Computed values

orthorhombic germanium selenide (100) on top of orthorhombic Te<sub>2</sub>SO<sub>7</sub>(110); r²SCAN+rVV10 with HSE06 band edges; ΔE<sub>v</sub> (GeSe relative to Te<sub>2</sub>SO<sub>7</sub>) 2.81 eV; ΔE<sub>c</sub> (GeSe relative to Te<sub>2</sub>SO<sub>7</sub>) -0.68 eV
cubic boron phosphide (110) on hexagonal magnesium telluride (10-10); r²SCAN+rVV10; interface separation energy 0.59 J/m²; smallest cross-interface atomic separation 2.35 Å; dipole potential step across the interface 0.02 eV
orthorhombic titanium monosilicide (001) on orthorhombic ruthenium diarsenide (001); r²SCAN+rVV10; smallest cross-interface atomic separation 2.28 Å; dipole potential step across the interface -0.75 eV
tetragonal potassium tetrafluoroaluminate (001) with an A15 tungsten(100) overlayer; r²SCAN+rVV10 with HSE06 band edges (remark: this method failed a lab check: a barrier's change between two metals on one substrate); n-type Schottky barrier 3.92 eV; p-type Schottky barrier 5.78 eV
ruthenium aluminide (110)/dinickel silicide (210) interface; r²SCAN+rVV10; interfacial distance 1.83 Å
cubic zinc sulfide (110) with a cubic iridium(110) overlayer; r²SCAN+rVV10 with HSE06 band edges (remark: this method failed a lab check: a barrier's change between two metals on one substrate); n-type Schottky barrier 1.30 eV; p-type Schottky barrier 2.10 eV
B2 PrHg(110) on hexagonal Y<sub>5</sub>Ge<sub>3</sub>(10-10); r²SCAN+rVV10; interface separation energy 1.87 J/m²; smallest cross-interface atomic separation 2.78 Å; work function of PrHg minus that of Y<sub>5</sub>Ge<sub>3</sub> 0.34 eV
Fe(110) on La-ended La2SiO5(010) (X1 oxyorthosilicate structure); r²SCAN+rVV10; interfacial distance 1.79 Å
Pd(111) on Y2SiO5(001) (X2 oxyorthosilicate structure); r²SCAN+rVV10 with HSE06 band edges; n-type Schottky barrier 3.97 eV
crystalline WAlN<sub>2</sub>/a-ZrO<sub>2</sub> interface, with 7 O/nm² at the interface; r²SCAN with HSE06 band edges (remark: a learned potential made the glass; doubtful); p-type Schottky barrier 3.458 eV
cubic SiGe(110) on top of cubic gallium arsenide (110); HSE06 hybrid DFT (remark: not checked against measurements); ΔE<sub>v</sub> (SiGe relative to GaAs) 0.26 eV; ΔE<sub>c</sub> (SiGe relative to GaAs) -0.05 eV
film of cobalt disilicide on silicon(100), with Zr segregated at the interface; r²SCAN with HSE06 band edges (remark: this method failed its lab check); n-type Schottky barrier 0.36 eV; p-type Schottky barrier 0.76 eV
PtSb on ZnO(000-1); r²SCAN with HSE06 band edges (remark: this method failed its lab check); n-type Schottky barrier 0.53 eV; p-type Schottky barrier 1.97 eV
tetragonal copper gallium sulfide (101) on top of monoclinic strontium pyroborate (100); r²SCAN+rVV10 with HSE06 band edges; ΔE<sub>v</sub> (CuGaS<sub>2</sub> relative to Sr<sub>2</sub>B<sub>2</sub>O<sub>5</sub>) 2.57 eV; ΔE<sub>c</sub> (CuGaS<sub>2</sub> relative to Sr<sub>2</sub>B<sub>2</sub>O<sub>5</sub>) -1.42 eV
P-3m1 Sc2C(0001) on P21/c As2Se3(010); r²SCAN+rVV10 with HSE06 band edges (remark: this method failed a lab check: a barrier's change between two metals on one substrate); n-type Schottky barrier 0.94 eV; p-type Schottky barrier 1.03 eV
cubic lanthanum hafnate (110) on tetragonal CdZnTe<sub>2</sub>(100) [zincblende (110)]; r²SCAN+rVV10; interface separation energy 0.49 J/m²; smallest cross-interface atomic separation 1.91 Å; dipole potential step across the interface -1.22 eV